| formula | space group | system | functional | calculated band-gap energy [eV] | measured |
|---|---|---|---|---|---|
| HfNbCoGe2 | C2/m | -1% biaxial strain in the (001) plane | GGA-PBEsol | 0.00 | - |
| Bi2SbTe3 | P-3m1 | uniaxial [0001] strain of -4.5% | r2SCAN+D3(BJ) | 0.00 | - |
| Ag6SO6 | R-3 | - | r2SCAN0 | 1.88 | - |
| boron monosulfide | P-3m1 | - | DFT-LDA | 1.94 | BS (rhombohedral (r-BS), R-3m): optical gap 3.1 eV (powder, absorption onset at 400 nm, p-type, UV-vis absorption) |